Simulation summary

formula	case	theory	remark	log10 of the unblocked reaction probability per gas-surface encounter at 300 °C (no blocking by the layer)
reaction IrCp(CO)2* → Ir(CO)2* + (Cp)* on Ir(211) precovered with 7.7 CO per nm²	in-plane cell area 1.82 nm²	harmonic transition-state theory on rev-vdW-DF2	this method missed its lab check on clean surfaces' barriers; the saddle has no imaginary mode on a rigid slab; may be too fast, as any rise to the separated fragments isn't counted	0.0